{"formula": "Hg2 S6 Te1 Zn5", "sg": "R3m", "xc": "SevenNet-l3i5 (machine-learned potential)", "remark": "without LO-TO splitting", "highest Γ-point phonon frequency [cm⁻¹]": 322}
{"formula": "Al1 Ga2 P3", "sg": "Cmc2_1", "case": "(100)-plane biaxial strain: +1.6%", "xc": "DFT-PBEsol", "CBM effective mass [m_e]": 0.34}
{"formula": "Cd1 H2 Li1", "sg": "P4/mmm", "case": "under an applied pressure of 5 GPa", "xc": "DFT-r2SCAN", "volume [Å^3/atom]": 10.8}
{"formula": "Fe13 Mn3", "sg": "P4/mmm", "xc": "WC", "magnetic moment [μB per atom]": 1.91}
{"formula": "Ge1 O4 Si1", "sg": "Cmmm", "case": "(001)-plane biaxial strain: +1.6%", "xc": "DFT-PBE", "volume [Å^3/atom]": 9.1}
{"formula": "Al2 C1 N1 Zr4", "sg": "P-3m1", "case": "at the lattice parameters of Ti4Al2CN", "xc": "DFT-PBE", "computed band gap [eV]": 0.00}
{"formula": "Au2 Ga2 Se3 Te1", "sg": "P3m1", "xc": "PBE+D3(BJ)", "volumetric mass density [g/cm3]": 7.323, "mean NN distance [angstrom]": 2.574, "unit cell dimension a [angstrom]": 4.394, "unit-cell parameter c [angstrom]": 12.18, "mean bond length between the Au site and its 4 nearest neighbours [angstrom]": 2.555}
{"formula": "As1 Ba1 Mg2 P1", "sg": "P4mm", "xc": "DFT-r2SCAN", "harmonic average of the effective mass of holes over crystal directions [m_e]": 0.568}